Simulation summary

DFT (r2SCAN) run on monoclinic SrPdO₃ (C2/m, no. 12), +2% biaxial strain in the (010) plane finished: ε(0) = 18.5
DFT (PBEsol) run on orthorhombic ordered AlP₀.₅Sb₀.₅ (Pmc2₁, no. 26), +2.4% uniaxial strain along [001] (remark: doubtful) finished: ε(0) = 12.5
DFT (PBEsol) run on tetragonal Ga₂AlPAs₂ (I4̄m2, no. 119) (remark: doubtful) finished: ε(0) = 13.4
DFT (PBEsol) run on monoclinic Cd₄MgZnSe₅Te (Cm, no. 8) (remark: doubtful) finished: ε(0) = 10.4
DFT (r2SCAN) run on AgZnVO4 (I-4) finished: ε(0) = 8.0
DFT (PBEsol) run on AlGa3P2Sb2 (C2) (remark: doubtful) finished: ε(0) = 15.1
DFT (r2SCAN) run on monoclinic CsNaCdO₂ (C2/m, no. 12) finished: ε(0) = 11.6
DFT (PBEsol) run on monoclinic AgAuBi₂O₄ (C2/m, no. 12) finished: ε(0) = 24.9
DFT (r2SCAN) run on monoclinic RbAsCl₂F₂ (C2, no. 5) finished: ε(0) = 7.1
DFT (PBEsol) run on monoclinic K₂Ag₂ThS₄ (C2/m, no. 12) finished: ε(0) = 12.1
DFT (PBEsol) run on CdHgC4N4Se2S2 (C2) finished: ε(0) = 5.7
DFT-LDA run on RaHfO3 (Pm-3m) finished: ε(0) = 33.1
DFT (r2SCAN) run on MgZn3Se4 (P-43m) finished: ε(0) = 8.8
DFT (PBEsol) run on rhombohedral BaSnF₆ (barium hexafluorostannate) (R3̄m, no. 166) finished: ε(0) = 10.4
r2SCAN+D3(BJ) run on tetragonal NaLiCdTiO₄ (I4̄, no. 82) finished: ε(0) = 7.5
DFT (r2SCAN) run on tetragonal Cs₄TlCl₅ (I4, no. 79) finished: ε(0) = 8.1
DFT (PBEsol) run on tetragonal BeCd₄S₅ (I4̄m2, no. 119) (remark: doubtful) finished: ε(0) = 9.9
DFT (PBEsol) run on monoclinic GaAl₅P₅As (Cm, no. 8), +2% biaxial strain in the (001) plane, other dimensions held finished: ε(0) = 11.4
r2SCAN+D3(BJ) run on MgGa2SiN4 (I-42m), at 3 GPa finished: ε(0) = 8.7
DFT (r2SCAN) run on AlB4N5 (I-4m2), -1.5% biaxial strain in the (001) plane finished: ε(0) = 8.4
DFT (r2SCAN) run on NaSr2LaSe4 (P2/m), -0.5% biaxial strain in the (001) plane finished: ε(0) = 12.8
r2SCAN+D3(BJ) run on baddeleyite titanium(IV) oxide, +4.5% shear strain between [100] and [010] finished: ε(0) = 26.6 [experiment: unstrained TiO2 (phase not stated): static permittivity = 100 (same at 1 MHz)]
DFT (r2SCAN) run on wolframite-type magnesium wolframate (P2/c, no. 13), +0.8% biaxial strain in the (001) plane finished: ε(0) = 13.4 [experiment: unstrained MgWO4 (P2/c): static permittivity = 18 (298 K, eps11 component, 5-500 kHz)]
DFT (PBEsol) run on Ca4AsPO (I4mm) finished: ε(0) = 26.2